adsorption system of N2 on hydroxylated ZrO2(-111) (monoclinic phase), 4.5 bridging OH nm^-2, molecular adsorption, coverage 0.75 nm⁻²; HSE06-D3//r2SCAN+rVV10 (remark: not checked against measurements); binding energy to the surface (negative if bound) -0.32 eV
the reaction MoCp2Cl* → MoCp2* + Cl* on Mo(110); rev-vdW-DF2 (remark: this method missed its lab check; the barrier may be far too high, as the path may not begin at the reactant's lowest pose); activation energy (Ea) relative to the adsorbed reactant state 0.66 eV
cyclic adsorbate cyclo[CCCHCHCHCH] on a Ru(10-11) slab; rev-vdW-DF2; nearest surface Ru distance from adsorbate C 2.08 Å; max. C-C bond length (adsorbate) 1.47 Å
clean GaN(000-1)-2×2 with Ga adatoms, neutral Al atom on Ga's site, 1.05 nm² cell; r2SCAN+rVV10; mean length of the Al atom's bonds to the host (in an adatom's place) 1.85 Å; mean Al–host bond length with Al one atomic layer below the topmost layer 1.88 Å; mean length of the Al atom's bonds to the host (in the fourth atomic layer) 1.89 Å; average bond length between an Al atom in the sixth atomic layer and its host neighbors 1.89 Å
gas-phase dissociative ionization e⁻ + Mg(NH2)(NEtMe) → Mg(NEtMe)⁺ (rearranged) + NH2 + 2 e⁻; r2SCAN-D4//ωB97X-D3(BJ) (remark: not checked against measurements); thermochemical reaction threshold ΔE(0 K) 10.03 eV
Ge-I, iron in an interstitial position, q = +1, 3 unpaired spins, without phonon-carrier scattering; HSE06 (partly with r2SCAN force constants) + T-matrix and Boltzmann transport (remark: the same calculation in r2SCAN missed its lab check on dopants that give free carriers; leaves out scattering by the defect's spin or reorientation; rough, as its electronic state depends on the k-points; rough, as an atom is too loosely held to be harmonic); number density of defects degrading the 300 K lattice thermal conductivity by 10% 6.5e+18 cm^-3; number density of defects degrading the 300 K lattice thermal conductivity by 50% 1.5e+20 cm^-3
alpha-GaN, silicon on the gallium site paired with a gallium-site vacancy, charge +1, spin 3/2, about C1 symmetry, nucleus: Ga with 4 N at 1.92 to 1.98 Å, 4.75 Å from the atom with the most spin; HSE06 (remark: a state with opposed spins is lower; the ground state is unsure; the isotropic part lacks core polarization); principal value of A(⁶⁹Ga) closest to zero -34.5 MHz; middle principal value of A(⁶⁹Ga) by magnitude -35.2 MHz; ⁶⁹Ga principal hyperfine coupling constant (largest in magnitude) -35.5 MHz
interstitial H in amorphous InGaZnO4 of low density (5.24 g/cm³); HISS (remark: a learned potential made the glass; not checked against measurements); standard deviation over sites of the (+1/-1) transition level (only hydride configurations counted for charge -1) 0.21 eV
ZrSi2 (Cmcm, no. 63), (111) face, outer planes as cut: Zr/Si/Si2/Si at depths of 0.0/0.1/0.9/1.7 Å, axes: 3.7 × 14.8 × 3.7 Å; optB88-vdW//rev-vdW-DF2 (remark: not checked against measurements); electron work function 4.18 eV; vs experimental value: ZrSi2 (Cmcm): work function = 3.8 eV (298 K)
α-cristobalite SiO2(101) surface with a single-silanol density of 4.9 nm⁻², reaction O-WCl4* + SiH4 → O-WHCl3* + SiH3Cl (ligand swap with a co-reactant; following O-H* + WCl5 → O-WCl4* + HCl; the grafted W is bonded to one O and one OH of the surface), 1.63 nm² simulation cell; transition-state theory on rev-vdW-DF2//r2SCAN+rVV10 (remark: not checked against measurements); log10 of the reaction rate per free site in s⁻¹ from the gas at 1 Torr and 100 °C -5.2; log10 of the reaction rate per free site in s⁻¹ from the gas at 1 Torr and 200 °C -3.3; log10 of the reaction rate per free site in s⁻¹ from the gas at 1 Torr and 300 °C -2.1; log10 of the reaction rate per free site in s⁻¹ from the gas at 1 Torr and 400 °C -1.3; log10 of the rate constant in s⁻¹ from the adsorbed state at 100 °C 0.8; log10 of the rate constant in s⁻¹ from the adsorbed state at 200 °C 3.2
reaction HCOOH* + F* → HCOO* + HF* on the W(110) surface; harmonic transition-state theory on rev-vdW-DF2 (remark: this method missed its lab check on barriers; a lower minimum than the products' lies just after the saddle); log10 of the site-normalized backward rate constant in s⁻¹ at unit coverages, 300 °C 13.1
sinoite (Si2N2O), aluminum on the silicon site, charge 0, spin 1/2, about C1 symmetry, nucleus: O with 2 Si at 1.61 to 1.64 Å, 2.64 Å from the atom with the most spin; r2SCAN on HSE06 geometries; nuclear quadrupole coupling constant of ¹⁷O -4.81 MHz; atomic spin population (Voronoi partitioning) 0.027 electrons
reaction IrCp(CO)2* + O* → Ir(CO)2* + cyclo[CH(O)CHCHCHCH]* on Ir(111); r2SCAN+rVV10//rev-vdW-DF2 (remark: this method puts whole depositions too far uphill); reaction energy at infinite separation of the adsorbed species 0.27 eV
Ga2O3 (C2/m, no. 12), β-Ga2O3 type, a > c > b, monoclinic angle 104°, [001] tension, other stress components relaxed; RPBE (remark: past the peak, where the crystal may have given way); true tensile stress σ at ε = 11.9% 4.10 GPa
BaZnSn (P63/mmc, no. 194), crystal structure from r2SCAN; PBEsol + Boltzmann transport with a constant mean free path (remark: the same calculation in r2SCAN missed its lab check; the mean Hall coefficient's sign depends on the scattering that is assumed; so anisotropic that a polycrystal's value can lie far from the mean); weak-field ordinary Hall coefficient at 295 K with the magnetic field along the a axis -26.1 ×10⁻¹⁰ m³/C; ordinary weak-field Hall coefficient at 295 K with the field along the c axis (negative for electron-like carriers) 9.27 ×10⁻¹⁰ m³/C; ordinary Hall coefficient R0 in the weak-field limit at 295 K, averaged over directions (negative for electron-like carriers) -14.3 ×10⁻¹⁰ m³/C
β-Si3N4(0001) termination carrying 6.0 NH2 + 6.0 NH per nm², O atom (in a molecule with no bond to the surface; bonded to C; accepting an H bond from N) of intact adsorbed HCOOH, coverage 0.67 × 10¹⁴ cm⁻²; r2SCAN ΔSCF on r2SCAN+rVV10 geometries (remark: not checked against measurements); ΔBE(O 1s) vs. O bonded to C in HCOOH(g) -2.59 eV; O 1s initial-state shift vs. C-bound O in HCOOH(g) -1.20 eV; final-state effect on the O 1s core-electron binding energy shift from O bonded to C in gaseous HCOOH -1.39 eV
solution-phase equilibrium C2H2N3⁻ + [Fe(H2O)6]²⁺ ⇌ [Fe(C2H2N3)(H2O)5]⁺ + H2O (solvent: water), ligand, in any protonation state: 1,2,4-triazole; r2SCAN-D4/SMD//B3LYP-D4 with no outer waters (remark: the same calculation in ωB97M-V/SMD missed its lab check; the method's mean absolute error on like measurements is 8.8 log units); log10 K_assoc at T = 25 °C 9.1
wurtzite AlN alloyed with Ca and V at 8.33% and 4.17% of the cation sites, respectively, stress-free, Al42Ca4V2N48 SQS supercell, one configuration, monodomain; r²SCAN (remark: not checked against measurements); piezoelectric stress constant e33 1.53 C m⁻²; piezoelectric stress constant e31 -0.54 C m⁻²; piezoelectric stress constant e15 -0.29 C m⁻²; piezoelectric modulus e31,f of a laterally clamped film -1.11 C m⁻²
amorphous In-Ga-Zn oxide (In:Ga:Zn = 3:1:2), In atom (neighbours O at 2.14, 2.14, 2.18, 2.23, 2.34 and 2.35 Å; nearest metal In at 3.13 Å; 4.42 Å from the defect) at an O vacancy (charge +1; the missing O was bonded to 3 In; nearest metals In at 2.0 Å, In at 2.0 Å, In at 2.2 Å, Ga at 3.5 Å and Zn at 3.7 Å); LAK on r2SCAN geometries (remark: not checked against measurements; a learned potential made the glass; the isotropic part lacks core polarization; this form is never the stable one in HSE06); isotropic ¹¹⁵In HFCC 109 MHz; ¹¹⁵In hyperfine interaction along the principal axis of weakest coupling 105 MHz; A_mid(¹¹⁵In) (hyperfine principal value of intermediate magnitude) 106 MHz; strongest principal hyperfine coupling to the indium-115 nucleus 116 MHz
C (Fd-3m, no. 227), sheared along [11-2] on (111), cell otherwise free to relax; r²SCAN; ε⊥ (normal to the slip plane) at shear strain γ = 1.4% 0.0 %; ε⊥ (normal to the slip plane) at shear strain γ = 3.5% 0.1 %; ε⊥ (normal to the slip plane) at shear strain γ = 7% 0.2 %; ε⊥ (normal to the slip plane) at shear strain γ = 10.5% 0.5 %; ε⊥ (normal to the slip plane) at shear strain γ = 14% 0.8 %; ε⊥ (normal to the slip plane) at shear strain γ = 17.5% 1.1 %
disordered RuO2 layer on Ru(0001), with 3.8 OH per nm² (a model of ruthenium's native oxide) versus methylated amorphous SiO2 (a model of SiOCH), with 2.8 Si-CH3 and 1.4 OH per nm², initial uptake of tricarbonyl(trimethylenemethane)ruthenium after the inhibitor bis(dimethylamino)dimethylsilane (100 Pa; a full layer wherever it stays), precursor supplied at 10 Pa; transition-state theory on r2SCAN+rVV10 (no better than guessing on published processes) (remark: this method missed its lab check on sticking probabilities; first steps on ideal surfaces, not a film's selectivity; one patch of a glass that a learned potential made; the limits are for a further step that takes 1 s or no time; the slab may have a lower form; this approach missed its lab check on selectivity; uptake on SiOCH may be too high; uptake on oxidised Ru is rough); log₁₀ of uptake rate on oxidized Ru over SiOCH (lower limit, 150 °C) -2.8; log₁₀ of uptake rate on oxidized Ru over SiOCH (lower limit, 250 °C) -1.5; log₁₀ of uptake rate on oxidized Ru over SiOCH (lower limit, 350 °C) -1.4; upper limit of the common logarithm of the ratio of the uptake rate on oxidized ruthenium to that on SiOCH at 150 °C 5.6; upper limit of the common logarithm of the ratio of the uptake rate on oxidized ruthenium to that on SiOCH at 250 °C 4.4; upper limit of the common logarithm of the ratio of the uptake rate on oxidized ruthenium to that on SiOCH at 350 °C 3.6
Ar–Cd pair (neutral atoms, isolated), lowest electronic state found, head-on collision, vs. center-of-mass energy; scalar-relativistic Hartree-Fock (remark: not checked against measurements); internuclear separation at closest approach for E = 1 eV 2.572 Å; internuclear separation at closest approach for E = 3 eV 2.135 Å; internuclear separation at closest approach for E = 10 eV 1.734 Å; internuclear separation at closest approach for E = 30 eV 1.411 Å; internuclear separation at closest approach for E = 100 eV 1.076 Å; internuclear separation at closest approach for E = 300 eV 0.819 Å
gas-phase reaction Hf(NHtBu)(OMe)3 → Hf(NH2)(OMe)3 + Me2C=CH2; r2SCAN-D4//PBE0-D3(BJ) (remark: not checked against measurements); one-step enthalpic barrier at 298 K 277.9 kJ/mol
corundum (Al2O3), native oxygen interstitial paired with a native oxygen interstitial, charge -1, spin 1/2, about C1 symmetry, nucleus: Al with 7 O at 1.89 to 2.17 Å, 1.91 Å from the atom with the most spin; DD-PBE0 on HSE06 geometries (remark: this charge is never the stable one); aluminum-27 nuclear quadrupole coupling eQV_zz/h 3.66 MHz; atomic spin population (Voronoi partitioning) -0.009 electrons
host Ga-O bond close to the interface of an amorphous HfO2 film on amorphous InGaZn4O7, 2.1 Å into the amorphous InGaZn4O7 from interface 1, total charge 0, reaction: Ga-O + H2 → Ga-H + H-O; r2SCAN+rVV10 + transition-state theory with a kT/h prefactor (remark: one path at one site in one model; the products have a lower arrangement; not checked against measurements); log10 of the ZPE-corrected reverse rate constant in s⁻¹ at 125 °C 10.5; log10 of the ZPE-corrected reverse rate constant in s⁻¹ at 400 °C 11.7
an isolated pair of neutral Hf and Au atoms, lowest electronic state found, positive if the Au end is positive; scalar-relativistic r2SCAN; dipole at 1 Å internuclear separation -1.61 D; dipole at 1.1 Å internuclear separation -1.97 D; dipole at 1.2 Å internuclear separation -2.41 D; dipole at 1.3 Å internuclear separation -2.85 D; dipole at 1.4 Å internuclear separation -1.81 D; dipole at 1.5 Å internuclear separation -2.21 D
amorphous In-Zn oxide (In:Zn = 1:3), O atom (bonded to 4 Zn at 1.89 to 2.05 Å), defect-free, quenched sample 2; LAK on r2SCAN geometries (remark: such values missed their lab check; a learned potential made the glass); ¹⁷O NMR quadrupolar coupling parameter C_Q 3.15 MHz
reaction of MoO2I2 with SiH4 to form MoO2(SiH3)I and HI in the gas phase; r2SCAN-D4//ωB97X-D3(BJ) (remark: not checked against measurements); enthalpic barrier at 298 K from infinitely separated reactants along the singlet reaction path 152.5 kJ/mol
TaBr5* + AlI2* → TaBr4* + AlBrI2* step on the (110) surface of Al3Ta with Al termination; harmonic transition-state theory on RPBE//rev-vdW-DF2 (remark: close to its periodic image, so may depend on the cell's size); log10 k_fwd (s⁻¹ per site, unit coverages) at 200 °C 9.1; log10 k_fwd (s⁻¹ per site, unit coverages) at 300 °C 9.7; log10 k_fwd (s⁻¹ per site, unit coverages) at 400 °C 10.1; log10 of the site-normalized backward rate constant in s⁻¹ at unit coverages, 300 °C -2.4
N dopant at the O site of amorphous In-Ga-O with cation ratio In:Ga = 1:1, on a threefold-coordinated O site with Ga (1.88, 1.93 Å) and In (2.17 Å) neighbors in the pristine host; HSE06 (remark: a learned potential made the glass; not checked against measurements, and a related check on crystals missed; one site in one model); (+/-) CTL above the VBM 2.23 eV
free-standing (001) slab of polar orthorhombic (Pca21) Hf0.5Zr0.5O2 with 6 cation layers, polar axis c, Hf and Zr in alternate planes, at +1.5% biaxial strain, with 1 × (OH⁻ added on the positive face and H⁺ added on the negative face) per 27 Å² cell; LDA on r2SCAN+rVV10 geometries (remark: not checked against measurements; rough, as the bare film leaves this phase); adsorption energy ΔE_ads of H2O on the bare slab, normalized per pair of surface charges added (negative if stabilizing) -1.171 eV
a-InGaZnO (In:Ga:Zn = 1:1:2), Zn atom (bonded to 4 O; 3.11 Å from the defect) at interstitial H (charge +1; as a hydroxyl; nearest metals Zn at 2.2 Å, Zn at 2.5 Å, In at 2.6 Å, In at 2.8 Å and In at 2.8 Å); LAK on r2SCAN geometries (remark: such values missed their lab check; a learned potential made the glass); ⁶⁷Zn C_Q 39.3 MHz